Relaxed structures from a DFT study of these cases:
- tris(cyclopentadienyl)lanthanum adsorbed on a full inhibitor layer of butanethiol (bound by BuSH + OH* → C4H9S* + H2O; 3.3 per nm²) on amorphous HfO2 with 6.7 OH per nm²
- the reaction [C4H9S]* + LaCp3 → C5H5* + [C4H9S]La(C5H5)2* (LaCp3 = tris(cyclopentadienyl)lanthanum) at a full inhibitor layer of butanethiol (bound by BuSH + OH* → C4H9S* + H2O; 3.3 per nm²) on amorphous HfO2 with 6.7 OH per nm²
- the reaction O-H* + LaCp3 → O-La(C5H5)2* + CpH (LaCp3 = tris(cyclopentadienyl)lanthanum) at a full inhibitor layer of butanethiol (bound by BuSH + OH* → C4H9S* + H2O; 3.3 per nm²) on amorphous HfO2 with 6.7 OH per nm²
- tris(cyclopentadienyl)lanthanum adsorbed on a full inhibitor layer of butanethiol (bound by BuSH + OH* → C4H9S* + H2O; 3.3 per nm²), less one molecule per cell, on amorphous HfO2 with 6.7 OH per nm²
- the reaction O-H* + LaCp3 → O-La(C5H5)2* + CpH (LaCp3 = tris(cyclopentadienyl)lanthanum) at a full inhibitor layer of butanethiol (bound by BuSH + OH* → C4H9S* + H2O; 3.3 per nm²), less one molecule per cell, on amorphous HfO2 with 6.7 OH per nm²
- the reaction [C4H9S]* + LaCp3 → C5H5* + [C4H9S]La(C5H5)2 (LaCp3 = tris(cyclopentadienyl)lanthanum) at a full inhibitor layer of butanethiol (bound by BuSH + OH* → C4H9S* + H2O; 3.3 per nm²), less one molecule per cell, on amorphous HfO2 with 6.7 OH per nm²

They can include metastable forms and reference structures, such as a clean host or a free molecule. Learned potentials proposed many of the starting structures, and made any amorphous part.

A slab (C31H61Hf28LaO59S4), relaxed in r2SCAN+rVV10 with the first 49 atoms held:
184
Lattice="11.0452 0 0 -0.3012 10.8186 0 0 0 32.5" pbc="T T F"
H 3.936 6.808 6
O 4.147 7.473 6.655
H 0.503 1.544 7.021
H 2.618 3.776 7.005
O 1.034 0.885 7.479
O 1.971 3.436 7.627
H 6.892 8.544 7.691
O 1.544 9.102 7.869
O 9.528 8.735 8.066
Hf 3.057 7.979 8.209
H 4.377 10.627 8.22
O 2.018 6.307 8.3
O 4.565 9.685 8.312
O 6.901 8.257 8.61
Hf -0.088 9.996 8.559
O 10.165 4.413 8.75
Hf 2.333 1.742 8.914
O 4.261 1.958 8.916
Hf 1.026 4.792 8.981
H 6.879 6.044 8.958
O 9.872 0.572 9.287
O 6.962 5.309 9.578
O 7.571 2.533 9.751
Hf 8.725 8.243 9.782
O 1.72 0.124 9.932
Hf 5.617 9.168 10.042
O 1.548 3.061 10.13
Hf 8.717 4.309 10.109
O 3.958 7.954 10.117
Hf 5.618 2.347 10.356
O 9.403 6.454 10.389
O 10.53 9.066 10.431
O 5.564 0.263 10.567
Hf 8.797 1.012 10.78
O 7.66 9.826 10.836
O 0.983 5.385 10.872
O 5.046 4.194 10.951
O 6.887 7.56 10.973
O 9.74 2.813 11.216
Hf 6.206 5.764 11.69
O 1.466 8.172 11.661
Hf 0.733 10.249 11.7
Hf -0.152 6.857 11.828
Hf 0.517 3.438 11.92
O 7.726 4.499 11.956
O 4.279 2.079 12.061
O 6.846 1.814 12.203
Hf 3.387 7.977 12.179
O 5.192 9.052 12.168
O 9.978 0.191 12.259
O 1.011 1.502 12.364
O 4.198 6.158 12.397
O 10.278 5.046 12.608
O 2.809 10.191 12.586
Hf 5.139 0.312 12.684
Hf 7.386 8.702 12.737
Hf 4.034 3.954 12.798
O 9.408 8.123 12.813
O 2.042 4.118 13.156
O 6.841 6.86 13.397
O 6.682 10.44 13.519
Hf 7.404 3.17 13.584
O 5.788 4.353 13.589
O 0.441 9.912 13.731
O 0.389 6.854 13.926
Hf 10.781 1.076 14.001
O -0.046 3.163 14.216
O 8.845 1.773 14.306
O 2.981 8.091 14.257
O 3.797 2.782 14.548
O 4.427 0.147 14.646
Hf 10.258 5.145 14.594
H 4.902 6.515 14.733
O 8.258 4.752 14.816
Hf 10.141 8.6 14.766
Hf 2.236 10.09 14.762
O 7.875 8.696 14.927
O 6.469 1.852 14.972
O 1.559 1.23 15.091
Hf 1.905 3.363 15.081
Hf 7.885 0.201 15.158
O 3.228 5.219 15.282
Hf 7.474 6.644 15.298
Hf 1.884 6.835 15.424
O 9.583 10.518 15.357
O 5.382 6.497 15.576
O 9.51 6.829 15.638
O 0.787 5.021 15.852
O 0.92 8.609 15.866
Hf 4.7 1.722 15.957
O 5.581 3.554 16.766
H 6.543 3.593 16.781
O 3.094 3.18 16.931
Hf 4.371 5.215 16.943
H 8.34 4.027 16.98
H 9.766 2.03 17.211
O 2.98 6.822 17.248
S 3.006 10.619 17.253
S 6.714 0.518 17.398
H 10.77 3.47 17.494
H 0.625 10.607 17.481
H 2.76 3.009 17.819
S 6.674 6.452 17.775
H 1.58 1.351 17.927
C 9.923 2.887 17.872
H 2.894 7.495 17.937
C 8.682 3.762 17.985
C 1.721 0.274 18.051
H 5.754 9.134 18.134
H 9.647 5.676 18.216
H 7.881 3.192 18.465
C 6.094 10.036 18.643
H 4.944 2.405 18.791
H 10.201 2.495 18.849
C 8.948 5.039 18.771
H 8.059 9.219 18.956
C 7.709 5.834 19.147
H 5.254 10.42 19.227
H 1.502 6.553 19.257
S 4.167 4.57 19.535
C 7.291 9.753 19.53
C 1.339 10.692 19.514
H 10.547 0.098 19.553
H 3.379 2.288 19.612
H 4.007 7.577 19.639
H 1.368 9.604 19.598
C 4.373 2.74 19.66
H 9.446 4.779 19.714
H 7.996 6.711 19.724
H 7.021 5.243 19.756
H 7.747 10.692 19.863
H 6.984 1.921 20.005
H 2.517 0.241 20.062
C 0.367 0.43 20.142
H 0.392 1.52 20.067
C 1.84 7.152 20.091
H 0.569 3.89 20.298
C 3.147 7.682 20.29
H 6.398 8.004 20.421
H 6.821 3.504 20.732
C 6.885 8.929 20.749
C 5.082 2.266 20.924
C 6.592 2.446 20.884
H 4.851 1.198 21.051
H 8.893 8.189 21.095
C 1.062 7.505 21.207
H 6.121 9.484 21.308
C 0.792 3.831 21.355
H 0.021 7.263 21.352
H 2.349 2.237 21.458
C 3.155 8.357 21.525
C 0.174 0.053 21.602
C 8.066 8.628 21.661
H 10.745 9.803 21.712
H 4.668 2.77 21.803
H 10.373 0.593 22.033
C 1.75 2.981 21.96
H 3.999 8.864 21.965
C 7.288 1.945 22.141
H 8.367 2.102 22.088
C 1.879 8.225 22.108
H 8.445 9.544 22.115
H 1.056 0.31 22.192
La 2.901 5.559 22.168
H 7.11 0.876 22.291
H 10.455 5.327 22.251
C 0.197 4.599 22.375
H 6.318 4.892 22.416
H 7.802 7.938 22.463
H 5.695 7.464 22.808
H 6.923 2.468 23.029
C 5.59 5.268 23.122
H 1.566 8.645 23.053
C 1.745 3.228 23.345
C 5.269 6.624 23.333
C 0.799 4.244 23.603
C 4.811 4.491 24.009
H 2.358 2.731 24.082
H 4.838 3.416 24.109
C 4.291 6.689 24.349
H 0.544 4.645 24.573
H 3.847 7.591 24.748
C 4.011 5.371 24.769
H 3.313 5.084 25.543

A slab (C31H61Hf28LaO59S4), relaxed in r2SCAN+rVV10 with the first 49 atoms held:
184
Lattice="11.0452 0 0 -0.3012 10.8186 0 0 0 32.5" pbc="T T F"
H 3.936 6.808 6
O 4.147 7.473 6.655
H 0.503 1.544 7.021
H 2.618 3.776 7.005
O 1.034 0.885 7.479
O 1.971 3.436 7.627
H 6.892 8.544 7.691
O 1.544 9.102 7.869
O 9.528 8.735 8.066
Hf 3.057 7.979 8.209
H 4.377 10.627 8.22
O 2.018 6.307 8.3
O 4.565 9.685 8.312
O 6.901 8.257 8.61
Hf -0.088 9.996 8.559
O 10.165 4.413 8.75
Hf 2.333 1.742 8.914
O 4.261 1.958 8.916
Hf 1.026 4.792 8.981
H 6.879 6.044 8.958
O 9.872 0.572 9.287
O 6.962 5.309 9.578
O 7.571 2.533 9.751
Hf 8.725 8.243 9.782
O 1.72 0.124 9.932
Hf 5.617 9.168 10.042
O 1.548 3.061 10.13
Hf 8.717 4.309 10.109
O 3.958 7.954 10.117
Hf 5.618 2.347 10.356
O 9.403 6.454 10.389
O 10.53 9.066 10.431
O 5.564 0.263 10.567
Hf 8.797 1.012 10.78
O 7.66 9.826 10.836
O 0.983 5.385 10.872
O 5.046 4.194 10.951
O 6.887 7.56 10.973
O 9.74 2.813 11.216
Hf 6.206 5.764 11.69
O 1.466 8.172 11.661
Hf 0.733 10.249 11.7
Hf -0.152 6.857 11.828
Hf 0.517 3.438 11.92
O 7.726 4.499 11.956
O 4.279 2.079 12.061
O 6.846 1.814 12.203
Hf 3.387 7.977 12.179
O 5.192 9.052 12.168
O 9.976 0.191 12.259
O 1.009 1.501 12.361
O 4.197 6.157 12.392
O 10.276 5.042 12.606
O 2.81 10.189 12.585
Hf 5.139 0.313 12.683
Hf 7.384 8.701 12.741
Hf 4.034 3.956 12.8
O 9.407 8.127 12.811
O 2.042 4.12 13.161
O 6.844 6.857 13.399
O 6.678 10.44 13.524
Hf 7.4 3.171 13.586
O 5.788 4.359 13.594
O 0.44 9.912 13.728
O 0.391 6.849 13.919
Hf 10.779 1.076 13.998
O -0.043 3.16 14.222
O 8.843 1.776 14.305
O 2.991 8.085 14.253
O 3.798 2.787 14.548
O 4.424 0.159 14.644
Hf 10.262 5.14 14.593
O 8.264 4.742 14.827
H 4.895 6.64 14.776
Hf 10.14 8.603 14.763
Hf 2.242 10.085 14.756
O 7.876 8.693 14.931
O 6.466 1.868 14.987
O 1.563 1.226 15.08
Hf 1.909 3.357 15.089
Hf 7.881 0.209 15.16
O 3.236 5.223 15.297
Hf 7.484 6.636 15.3
Hf 1.883 6.832 15.414
O 9.58 10.52 15.353
O 5.389 6.571 15.609
O 9.515 6.828 15.63
O 0.923 8.603 15.849
O 0.792 5.021 15.852
Hf 4.683 1.724 15.968
H 6.516 3.614 16.729
O 5.555 3.56 16.777
O 3.078 3.124 16.937
Hf 4.378 5.254 16.946
H 8.366 3.795 17.034
O 2.988 6.87 17.227
H 1.026 0.555 17.291
H 9.881 1.866 17.307
S 3.002 10.585 17.256
S 6.695 0.49 17.396
H 10.827 3.367 17.43
H 2.724 2.959 17.82
S 6.732 6.351 17.775
C 10.038 2.77 17.901
H 2.924 7.576 17.882
H 0.929 9.752 17.938
C 8.76 3.589 18.036
H 5.785 9.042 17.966
C 1.32 10.77 17.977
H 9.654 5.552 18.187
C 6.082 9.92 18.541
H 8.004 2.996 18.564
C 8.988 4.903 18.769
H 10.404 2.458 18.881
H 8.029 9.067 18.914
H 5.468 2.942 19.008
H 1.343 6.532 19.008
C 7.725 5.658 19.145
H 5.214 10.244 19.118
H 10.428 0.197 19.302
C 1.516 0.47 19.4
H 1.55 1.568 19.422
S 3.969 4.776 19.493
C 7.252 9.616 19.46
H 3.94 2.36 19.656
H 9.512 4.69 19.71
H 7.033 5.021 19.703
C 4.722 3.116 19.784
H 7.976 6.507 19.781
H 3.387 8.182 19.763
H 7.715 10.547 19.805
C 1.393 7.139 19.901
H 2.348 0.107 20.011
H -0.038 9.684 20.02
C -0.101 10.776 19.993
H 6.306 7.882 20.325
C 2.459 7.995 20.294
H 0.412 3.885 20.512
H 6.566 1.288 20.556
C 6.774 8.814 20.666
H 10.533 6.63 20.901
C 0.415 7.183 20.906
C 5.354 2.957 21.153
H 8.751 8.078 21.188
H 5.976 9.385 21.153
H 5.024 0.838 21.261
H 6.18 3.669 21.269
C 10.925 0.486 21.38
C 5.866 1.536 21.361
H 10.713 1.555 21.375
H 2.513 2.457 21.358
C 0.766 3.826 21.532
C 2.119 8.564 21.537
C 7.881 8.531 21.67
H 9.758 10.788 21.797
H 4.629 3.202 21.934
C 0.867 8.043 21.932
C 1.895 3.095 21.972
H 0.717 0.328 22.063
La 2.643 5.818 22.115
H 2.719 9.262 22.102
H 8.226 9.457 22.132
H 6.096 5.978 22.179
H 7.542 7.871 22.469
C 6.538 1.347 22.713
C 0.207 4.472 22.653
H 10.376 5.102 22.662
H 4.917 8.336 22.658
H 6.89 0.322 22.849
H 7.399 2.011 22.819
H 0.328 8.299 22.834
C 5.353 6.175 22.939
C 4.733 7.416 23.19
C 2.039 3.299 23.356
H 5.845 1.568 23.529
C 1.004 4.163 23.778
H 5.126 4.198 23.941
C 4.833 5.234 23.858
H 2.807 2.876 23.987
C 3.822 7.243 24.255
C 3.891 5.896 24.672
H 3.197 8.012 24.688
H 0.829 4.501 24.789
H 3.327 5.451 25.478

A slab (C16H46Hf28O59S4), relaxed in r2SCAN+rVV10 with the first 49 atoms held:
153
Lattice="11.0452 0 0 -0.3012 10.8186 0 0 0 30" pbc="T T F"
H 3.936 6.808 6
O 4.147 7.473 6.655
H 0.503 1.544 7.021
H 2.618 3.776 7.005
O 1.034 0.885 7.479
O 1.971 3.436 7.627
H 6.892 8.544 7.691
O 1.544 9.102 7.87
O 9.528 8.735 8.066
Hf 3.057 7.979 8.209
H 4.377 10.627 8.22
O 2.018 6.307 8.3
O 4.565 9.685 8.312
O 6.901 8.257 8.61
Hf -0.088 9.996 8.559
O 10.165 4.413 8.75
Hf 2.333 1.742 8.914
O 4.261 1.958 8.916
Hf 1.026 4.792 8.981
H 6.879 6.044 8.958
O 9.872 0.572 9.287
O 6.962 5.309 9.578
O 7.571 2.533 9.751
Hf 8.725 8.243 9.782
O 1.72 0.124 9.932
Hf 5.617 9.168 10.042
O 1.548 3.061 10.13
Hf 8.717 4.309 10.109
O 3.958 7.954 10.117
Hf 5.618 2.347 10.356
O 9.403 6.454 10.389
O 10.53 9.066 10.431
O 5.564 0.263 10.567
Hf 8.797 1.012 10.78
O 7.66 9.826 10.836
O 0.983 5.385 10.872
O 5.046 4.194 10.951
O 6.887 7.56 10.973
O 9.74 2.813 11.216
Hf 6.206 5.764 11.69
O 1.466 8.172 11.661
Hf 0.733 10.249 11.7
Hf -0.152 6.857 11.828
Hf 0.517 3.438 11.92
O 7.726 4.499 11.956
O 4.279 2.079 12.061
O 6.846 1.814 12.203
Hf 3.387 7.977 12.179
O 5.192 9.052 12.168
O 9.968 0.188 12.262
O 1.007 1.499 12.359
O 4.185 6.155 12.37
O 10.278 5.035 12.605
O 2.805 10.18 12.592
Hf 5.134 0.317 12.684
Hf 7.382 8.714 12.735
Hf 4.021 3.961 12.795
O 9.4 8.119 12.798
O 2.038 4.142 13.182
O 6.839 6.869 13.394
O 6.663 10.447 13.54
Hf 7.376 3.182 13.598
O 5.773 4.388 13.6
O 0.425 9.893 13.714
O 0.391 6.85 13.915
Hf 10.774 1.071 13.994
O -0.033 3.144 14.243
O 8.834 1.788 14.291
O 3.019 8.051 14.267
O 3.786 2.79 14.531
O 4.41 0.174 14.641
Hf 10.271 5.127 14.586
Hf 10.132 8.61 14.747
Hf 2.227 10.087 14.745
O 8.269 4.746 14.824
O 7.896 8.702 14.913
O 6.452 1.913 15.023
H 4.868 7.24 14.972
O 1.57 1.165 15.055
Hf 1.922 3.323 15.135
Hf 7.875 0.245 15.16
Hf 7.504 6.657 15.274
Hf 1.868 6.832 15.432
O 9.571 10.532 15.354
O 3.261 5.21 15.458
O 9.52 6.83 15.614
O 5.434 6.94 15.704
O 0.801 5.026 15.848
O 0.906 8.602 15.846
Hf 4.63 1.727 15.99
H 6.348 3.623 16.842
O 5.386 3.65 16.781
O 2.863 2.694 16.931
Hf 4.484 5.526 16.956
H 8.346 3.626 17.064
H 10.813 3.182 17.173
O 2.994 7.057 17.22
S 3.105 10.416 17.217
S 6.714 0.587 17.402
H 9.887 1.683 17.403
H 1.253 0.597 17.556
H 3.11 7.951 17.583
H 2.921 3.28 17.719
C 10.109 2.664 17.83
S 6.887 6.387 17.799
H 9.758 5.468 17.925
C 8.853 3.502 18.03
H 5.985 9.135 18.109
C 1.561 10.729 18.147
H 1.045 9.767 18.184
C 9.169 4.867 18.627
C 6.249 10.06 18.624
H 8.156 2.964 18.683
H 10.627 2.509 18.779
H 8.298 9.442 18.845
H 4.425 2.459 19.135
C 7.957 5.653 19.094
S 3.649 4.756 19.222
H 5.4 10.345 19.248
H 5.762 3.563 19.363
C 2.102 0.458 19.545
H 2.372 1.518 19.479
H 9.808 4.72 19.508
C 7.506 9.888 19.459
C 4.743 3.35 19.687
H 7.308 5.039 19.723
H 8.274 6.508 19.692
H 8.178 0.051 19.777
H -0.016 0.651 19.903
H 2.65 10.763 20.01
C 0.872 0.293 20.435
H 6.804 8.071 20.373
H 0.404 10.044 20.614
C 7.243 9.023 20.687
H 9.273 8.285 20.917
H 5.1 0.958 20.996
H 6.552 1.933 21.098
C 4.716 3.061 21.176
H 6.484 9.514 21.307
C 5.541 1.82 21.51
H 3.683 2.916 21.508
C 8.502 8.785 21.509
H 1.114 2.106 21.596
H 5.099 3.928 21.726
C 1.014 1.03 21.759
H 8.926 9.732 21.854
H 1.903 0.695 22.298
H 0.151 0.868 22.408
H 8.301 8.169 22.387
C 5.619 1.543 23.005
H 6.188 0.637 23.216
H 4.62 1.418 23.431
H 6.1 2.371 23.531

A slab (C31H61Hf28LaO59S4), relaxed in r2SCAN+rVV10 with the first 49 atoms held:
184
Lattice="11.0452 0 0 -0.3012 10.8186 0 0 0 32.5" pbc="T T F"
H 3.936 6.808 6
O 4.147 7.473 6.655
H 0.503 1.544 7.021
H 2.618 3.776 7.005
O 1.034 0.885 7.479
O 1.971 3.436 7.627
H 6.892 8.544 7.691
O 1.544 9.102 7.869
O 9.528 8.735 8.066
Hf 3.057 7.979 8.209
H 4.377 10.627 8.22
O 2.018 6.307 8.3
O 4.565 9.685 8.312
O 6.901 8.257 8.61
Hf -0.088 9.996 8.559
O 10.165 4.413 8.75
Hf 2.333 1.742 8.914
O 4.261 1.958 8.916
Hf 1.026 4.792 8.981
H 6.879 6.044 8.958
O 9.872 0.572 9.287
O 6.962 5.309 9.578
O 7.571 2.533 9.751
Hf 8.725 8.243 9.782
O 1.72 0.124 9.932
Hf 5.617 9.168 10.042
O 1.548 3.061 10.13
Hf 8.717 4.309 10.109
O 3.958 7.954 10.117
Hf 5.618 2.347 10.356
O 9.403 6.454 10.389
O 10.53 9.066 10.431
O 5.564 0.263 10.567
Hf 8.797 1.012 10.78
O 7.66 9.826 10.836
O 0.983 5.385 10.872
O 5.046 4.194 10.951
O 6.887 7.56 10.973
O 9.74 2.813 11.216
Hf 6.206 5.764 11.69
O 1.466 8.172 11.661
Hf 0.733 10.249 11.7
Hf -0.152 6.857 11.828
Hf 0.517 3.438 11.92
O 7.726 4.499 11.956
O 4.279 2.079 12.061
O 6.846 1.814 12.203
Hf 3.387 7.977 12.179
O 5.192 9.052 12.168
O 9.966 0.204 12.263
O 4.162 6.145 12.349
O 1.007 1.509 12.367
O 10.304 5.032 12.605
O 2.794 10.2 12.576
Hf 5.141 0.322 12.686
Hf 7.37 8.704 12.74
Hf 4.018 3.971 12.779
O 9.377 8.101 12.792
O 2.05 4.157 13.229
O 6.743 6.881 13.433
O 6.677 10.438 13.515
Hf 7.359 3.166 13.607
O 5.771 4.399 13.583
O 0.407 9.909 13.708
O 0.353 6.866 13.934
Hf 10.777 1.084 14.001
O 2.977 8.114 14.236
O 8.831 1.783 14.306
O -0.02 3.149 14.269
O 4.363 0.194 14.635
O 3.835 2.876 14.574
Hf 10.296 5.12 14.59
O 8.298 4.761 14.655
Hf 2.197 10.084 14.733
Hf 10.115 8.575 14.753
O 6.414 1.799 14.949
O 7.87 8.67 14.91
Hf 7.893 0.202 15.142
O 1.578 1.205 15.078
Hf 1.955 3.338 15.189
Hf 7.45 6.558 15.241
O 9.575 10.513 15.344
Hf 1.92 6.85 15.413
O 9.434 6.792 15.643
O 3.359 5.397 15.702
O 0.864 5.04 15.828
O 0.862 8.628 15.825
Hf 4.639 1.71 15.966
H 8.829 3.461 16.374
O 6.005 7.09 16.625
S 6.075 4.084 16.828
H 5.9 8.031 16.825
O 2.976 2.739 16.976
H 10.681 1.87 17.085
H 10.22 4.253 17.139
O 2.792 7.355 17.226
S 3.061 10.47 17.248
S 6.631 0.392 17.325
C 9.368 3.59 17.314
Hf 4.276 5.855 17.435
H 0.677 10.595 17.379
H 2.846 8.301 17.474
H 9.099 1.478 17.739
H 3.152 3.409 17.694
C 9.89 2.229 17.752
H 8.403 5.361 18.092
H 9.697 9.949 18.089
C 1.474 10.813 18.09
H 1.75 1.064 18.303
H 7.114 2.607 18.343
C 7.052 3.693 18.335
C 8.448 4.286 18.313
H 0.566 6.533 18.33
H 1.017 3.903 18.371
H 10.325 8.38 18.589
H 10.302 2.265 18.761
O 3.554 4.691 18.759
H 6.935 9.41 18.808
C 9.932 9.33 18.958
C 6.471 10.386 18.955
H 1.563 8.922 19.116
H 6.482 4.003 19.208
C 0.627 4.487 19.188
C 0.404 5.876 19.173
H 8.886 4.213 19.316
C 1.318 9.966 19.344
H 5.447 10.194 19.277
H 4.597 2.662 19.385
H 6.582 5.959 19.482
S 4.689 7.445 19.506
H 8.998 9.116 19.479
H 8.592 0.491 19.63
C 7.55 0.419 19.948
H 7.162 1.439 19.937
C -0.108 10.007 19.889
H 10.939 0.229 20.073
H 2.037 10.289 20.105
H 4.729 1.087 20.15
H 2.211 1.911 20.294
C 4.471 2.138 20.34
C 5.955 6.368 20.278
C 0.296 4.006 20.471
C -0.058 6.259 20.456
C 3.075 2.244 20.849
H 0.33 2.978 20.801
H 5.475 5.5 20.758
La 2.676 5.563 20.795
H 10.72 7.259 20.765
H 7.539 7.721 20.762
H -0.123 9.513 20.866
C -0.126 5.099 21.254
C 6.849 7.057 21.294
C 5.287 2.724 21.447
H 6.36 2.839 21.422
H 7.494 9.662 21.399
C 7.19 10.71 21.378
H 8.29 5.465 21.463
H 6.153 10.734 21.734
H 9.437 0.593 22.023
H 6.25 7.688 21.955
C 3.091 2.771 22.095
C 7.652 6.061 22.124
H 4.18 8.37 22.166
C 8.388 0.691 22.315
H 8.142 1.756 22.295
H 10.591 5.047 22.279
H 1.525 8.464 22.399
C 4.474 3.071 22.466
H 6.962 5.359 22.608
C 3.567 7.61 22.623
H 2.23 2.927 22.734
H 9.241 7.414 22.718
C 2.16 7.656 22.736
C 4.014 6.406 23.199
C 8.5 6.755 23.18
H 8.294 0.347 23.346
H 5.042 6.088 23.299
H 4.778 3.5 23.41
C 1.741 6.498 23.42
C 2.876 5.714 23.691
H 0.726 6.262 23.698
H 9.037 6.039 23.805
H 7.878 7.366 23.839
H 2.885 4.789 24.249

A slab (C26H55Hf28LaO59S4), relaxed in r2SCAN+rVV10 with the first 49 atoms held:
173
Lattice="11.0452 0 0 -0.3012 10.8186 0 0 0 32.5" pbc="T T F"
H 3.936 6.808 6
O 4.147 7.473 6.655
H 0.503 1.544 7.021
H 2.618 3.776 7.005
O 1.034 0.885 7.479
O 1.971 3.436 7.627
H 6.892 8.544 7.691
O 1.544 9.102 7.869
O 9.528 8.735 8.066
Hf 3.057 7.979 8.209
H 4.377 10.627 8.22
O 2.018 6.307 8.3
O 4.565 9.685 8.312
O 6.901 8.257 8.61
Hf -0.088 9.996 8.559
O 10.165 4.413 8.75
Hf 2.333 1.742 8.914
O 4.261 1.958 8.916
Hf 1.026 4.792 8.981
H 6.879 6.044 8.958
O 9.872 0.572 9.287
O 6.962 5.309 9.578
O 7.571 2.533 9.751
Hf 8.725 8.243 9.782
O 1.72 0.124 9.932
Hf 5.617 9.168 10.042
O 1.548 3.061 10.13
Hf 8.717 4.309 10.109
O 3.958 7.954 10.117
Hf 5.618 2.347 10.356
O 9.403 6.454 10.389
O 10.53 9.066 10.431
O 5.564 0.263 10.567
Hf 8.797 1.012 10.78
O 7.66 9.826 10.836
O 0.983 5.385 10.872
O 5.046 4.194 10.951
O 6.887 7.56 10.973
O 9.74 2.813 11.216
Hf 6.206 5.764 11.69
O 1.466 8.172 11.661
Hf 0.733 10.249 11.7
Hf -0.152 6.857 11.828
Hf 0.517 3.438 11.92
O 7.726 4.499 11.956
O 4.279 2.079 12.061
O 6.846 1.814 12.203
Hf 3.387 7.977 12.179
O 5.192 9.052 12.168
O 9.958 0.2 12.263
O 1 1.504 12.365
O 4.169 6.149 12.351
O 10.305 5.036 12.605
O 2.788 10.203 12.575
Hf 5.142 0.326 12.683
Hf 7.371 8.703 12.748
Hf 4.021 3.975 12.784
O 9.378 8.103 12.796
O 2.047 4.148 13.219
O 6.767 6.867 13.436
O 6.671 10.439 13.52
Hf 7.369 3.166 13.603
O 5.782 4.406 13.586
O 0.391 9.902 13.708
O 0.361 6.869 13.943
Hf 10.76 1.074 13.997
O 2.958 8.119 14.238
O 8.822 1.77 14.308
O -0.029 3.141 14.261
O 4.363 0.179 14.639
O 3.835 2.872 14.554
Hf 10.317 5.119 14.588
O 8.339 4.715 14.686
Hf 2.18 10.08 14.73
Hf 10.097 8.58 14.758
O 6.407 1.813 14.924
O 7.862 8.676 14.917
O 1.56 1.197 15.07
Hf 7.874 0.205 15.155
Hf 1.95 3.299 15.168
Hf 7.446 6.51 15.244
Hf 1.91 6.868 15.436
O 9.562 10.517 15.357
O 3.404 5.466 15.629
O 9.424 6.784 15.632
O 0.887 5.025 15.835
O 0.854 8.637 15.837
Hf 4.646 1.693 15.954
H 8.803 3.171 16.649
O 5.993 7.166 16.585
S 6.135 4.182 16.728
H 5.895 8.12 16.697
O 2.993 2.711 16.923
H 10.209 4.094 17.175
O 2.857 7.387 17.247
S 3.053 10.471 17.217
Hf 4.308 5.877 17.344
S 6.689 0.609 17.389
C 9.335 3.537 17.533
H 2.91 8.339 17.482
H 3.136 3.421 17.632
H 0.727 10.344 17.671
H 10.377 1.643 17.752
H 8.475 5.499 17.875
H 1.689 1.13 18.054
C 1.844 0.056 18.165
C 8.423 4.489 18.305
C 9.826 2.361 18.366
C 6.979 4.023 18.35
O 3.425 4.647 18.526
H 6.922 2.964 18.61
H 6.834 9.477 18.731
H 8.993 1.821 18.823
H 5.138 9.958 18.763
C 6.16 10.329 18.836
H 0.241 4.908 18.89
H 9.917 10.295 18.951
H 6.397 4.573 19.085
H 10.489 2.702 19.164
H 1.062 7.417 19.15
H 8.794 4.599 19.333
H 7.345 6.892 19.358
C 1.669 10.476 19.626
S 4.97 7.165 19.688
H 1.906 9.408 19.7
C 0.425 5.407 19.831
H 6.501 1.312 20.039
H 4.353 2.113 20.04
C 0.872 6.737 19.968
H 10.384 8.941 19.989
C 10.212 10.019 19.966
H 2.819 0.186 20.07
C 6.678 0.241 20.163
C 6.693 6.786 20.229
H 0.508 1.039 20.391
C 0.404 10.78 20.43
H 7.725 0.148 20.468
H 6.735 5.745 20.548
H 9.366 10.232 20.622
La 3.093 5.138 20.708
C 4.281 2.631 20.987
H 7.346 8.678 21.035
H 4.748 0.097 21.086
H 6.231 3.694 21.126
C 0.318 4.844 21.123
H 9.26 7.041 21.147
H 5.378 9.455 21.207
C 1.042 7.002 21.347
C 5.456 10.54 21.268
H -0.009 3.84 21.361
C 7.198 7.649 21.373
C 5.254 3.49 21.539
H 0.598 10.543 21.482
H 2.273 2.02 21.733
H 1.363 7.941 21.779
C 3.178 2.596 21.868
C 8.509 7.114 21.941
C 0.701 5.832 22.06
H 6.444 7.688 22.167
H 8.356 6.091 22.306
C 6.22 0.145 22.653
H 6.282 1.233 22.729
H 9.254 9 22.707
C 4.752 3.993 22.761
H 6.906 10.549 22.877
C 3.471 3.44 22.966
H 0.714 5.713 23.135
C 9.032 7.992 23.069
H 5.273 4.66 23.435
H 5.228 10.618 23.425
H 9.948 7.585 23.496
H 2.829 3.616 23.818
H 8.293 8.084 23.869
